When Sn2S3 (Pnma) is measured, the ionisation energy is 4.66 eV (single crystal, 300 K, XPS). According to r2SCAN+rVV10, a ditin trisulfide(100) slab [P21/m, monoclinic] (S termination above Sn (out of SnS) and SnS, from the bulk band edges) has an ionization potential of 5.25 eV.

According to HSE06, the (102) surface of Sc2GeS4 [Pnma] (ending in Ge over 2 S, from the bulk band edges) has an ionization potential of 6.24 eV.

According to r²SCAN, a calcium monophosphide(11-20) slab [P-62m, hexagonal] (2 Ca termination above Ca and 6 P, from the bulk band edges) (remark: The ionisation energy lies outside the usual range, so it may be wrong) has an ionization potential of 2.08 eV.

At the HSE06 level, a CaNb(PO4)2(001) slab [C2/m, monoclinic] (half a layer of Ca termination above O, from the bulk band edges) shows an ionization potential of 3.80 eV.

At the r²SCAN level, a zinc diselenite(110) slab [Pbcn, orthorhombic] (O termination above Zn, from the bulk band edges) shows an ionization potential of 6.89 eV.

According to r2SCAN+rVV10, a C26H20N4O18Tb2(1-10) slab [P-1, triclinic] (H (out of C2H2O) termination above H, O (out of CO), H (out of CH), H (out of HO), O (out of HO), C (out of CH), C (out of CO), O, C2HO (out of C2H2O) and C, from the bulk band edges) (remark: 4f levels left out) has an ionization potential of 6.84 eV.

At the r2SCAN+U level, the (001) surface of BaCrF5 [P212121] (ending in 2 F over BaF, from the bulk band edges) shows an ionization potential of 6.08 eV.

According to r²SCAN, a SrCu2O2(100) slab [I41/amd, tetragonal] (half a layer of Cu termination above SrCuO2, from the bulk band edges) has an ionization potential of 3.75 eV.